r2SCAN+rVV10 predicts that a bilayer of WSSe (Se-W-S from the bottom) on MoSSe (Se-Mo-S from the bottom) sliding from AbA BcB to AbA CaC stacking (sites lettered from the bottom, anions in capitals, strained to a common lattice) (remark: not checked against measurements) has a lattice constant of 3.236 angstrom, a biaxial strain of the MoSSe (Se-Mo-S from the bottom) layer of 0.02 %, a magnitude of the electrostatic potential step across a lone MoSSe layer on this lattice of 0.741 V, a biaxial strain of the WSSe (Se-W-S from the bottom) layer of -0.02 %, a magnitude of the electrostatic potential step across a lone WSSe layer on this lattice of 0.716 V and a change in the electrostatic potential step (top vacuum minus bottom vacuum) of 106.4 mV.

PBE0-D3(BJ)/SMD//B3LYP-D4 gives the aqueous cleavage of the Si-O bond of Si(OH)2-O in the ring Si(OH)2O(Si(OH)2O) (a cluster model of strained SiO2) by HF2⁻ (3 additional explicit water molecules, 1 M etchant, associative mechanism) (remark: this method missed its lab check; the change with temperature is unreliable) a decadic logarithm of the Eyring–Polanyi rate per bond in s⁻¹ at 80 °C with etchant at 1 mol dm⁻³ of 8.8.